DFT results

Calculations on the FeCoB2(100) surface (Pmn21) (9.0 Å thick film) with GGA-PBE yield a mean distance to the nearest neighbour of 1.940 Å, a distance between the film's outermost nuclei of 7.420 Å and a shortest distance between two atoms of 1.787 Å.
With DFT-LDA, we obtain for a substitutional In impurity at the Al site (site 1 of 4) in NaZrAl4 (Pm) (1/16 substitution) (remark: doubtful: it includes the strain energy of another functional's geometry) a substitution energy of 0.01 eV.
With PBE+D3(BJ), we obtain for a 2D slab of titanium trisulfide (P21/m) (2-layer) a mean distance to the nearest neighbour of 2.247 Å, a height between the outermost atoms of 14.30 Å and a mean spacing of the layers of 8.628 Å.
Calculations on CaAgP (P-62m) with PET-MAD-S 1.6+D3(BJ) (machine-learned potential) yield an energy of formation of -0.91 eV/atom.
Calculations on the half-Heusler lithium zinc nitride(110) surface (5.2 Å thick film) with GGA-PBE yield a surface energy of 1.06 J/m2.
With GGA-PBEsol, we obtain for a neutral Pd antisite on the As site in Pd5InAs (P4/mmm) (calculated in a cell of 28 atoms) (remark: doubtful) a density of states within about 0.4 eV of the Fermi level of 0.466 states/eV per atom.
With PET-MAD-S 1.6 (machine-learned potential), we obtain for PbCdTe2 (R-3m) an energy of formation of -0.47 eV/atom.
Calculations on a sheet of Sb2Te3 with GGA-PBE yield a lattice constant a of 4.312 Å and a height between the outermost atoms of 7.419 Å.
With EAM (force field), we obtain for Mg2AgAu (Fm-3m) an energy of mixing from MgAg and MgAu in the Pm-3m structure of 6.646 meV/atom.
With revPBE, we obtain for a substitutional Cd impurity at the Ga site (next to 1 As and 3 P) in Ga3PAsSb (P3m1) (1/12 substitution) (remark: doubtful: it includes the strain energy of another functional's geometry) a substitution energy of 0.50 eV.
With PET-OMat-S (machine-learned potential), we obtain for the (110) surface of PbLi2Sn (Fm-3m) (9.9 Å film) a surface energy of 0.40 J/m2.
Calculations on Co6NiPtSi8 (R3) with GFN1-xTB (tight binding) yield a bulk modulus of 155 GPa.
Calculations on a substitutional Ni impurity at the Cu site in WCuAl4 (Cmme) (1/6 substitution) with GGA-PBEsol yield a substitution energy of -0.93 eV.
With AM05, we obtain for the cadmium metaarsenate(11-20) surface (P-31m) (9.8 Å thick film) an ionization energy of 7.45 eV.
Calculations on the ordered In0.5Al0.5N(110) surface (I-42d) (5.0 Å thick film) with PBE0@PBE yield an ionization energy of 6.26 eV.
With r²SCAN, we obtain for the B1 indium nitride(110) surface (16.5 Å thick film) a surface energy of 1.82 J/m2.
With r²SCAN, we obtain for a substitutional vanadium impurity at the Nb site in NbSiAs (P4/nmm) (1/8 substitution) a substitution energy of 0.75 eV.
With PET-OMAD-S (machine-learned potential), we obtain for ScZrGa2Ge2 (Amm2) an energy of formation of -0.64 eV/atom.
With HSE, we obtain for Cu substituting for Mn in MgMnSeTe (Pm) (1 in 8) (remark: doubtful: the moment doesn't fit the electron count, so bands are partly filled on this k-mesh) a calculated widest gap near the Fermi level of 1.002 eV, a calculated gap between filled and empty levels of 0.000 eV, a net spin moment of the cell of 5 μB and a largest spin moment on one atom of 4.438 μB.
With GGA-PBE, we obtain for a substitutional Ga impurity at the Si site (site 1 of 3) in ordered Sn0.125Si0.375Ge0.5 (R3m) (1/12 substitution) a substitution energy of -0.22 eV.
With GGA-PBE, we obtain for the (10-10) surface of Zr2CAl MAX phase (P63/mmc) (14.2 Å film) (remark: doubtful: it includes the strain energy of another functional's geometry) a surface energy of 2.16 J/m2.
With HSE06@PBE, we obtain for a neutral Al antisite on the Ga site (site 1 of 3) in Ga3Al4As7 (Cm) (calculated in a cell of 42 atoms) a calculated widest gap near the Fermi level of 1.590 eV and a calculated gap between filled and empty levels of 1.590 eV.
With GGA-PBE, we obtain for the Si3GeSn2(100) surface (Imm2) (film thickness: 8.3 Å, termination: H) a surface energy relative to the bulk and H2 molecules of 0.220 J/m².
Calculations on the (11-20) surface of wurtzite MgTe (P63mc) (6.8 Å film) with r²SCAN+rVV10 (remark: doubtful: it includes the strain energy of another functional's geometry) yield a surface energy of 0.45 J/m2.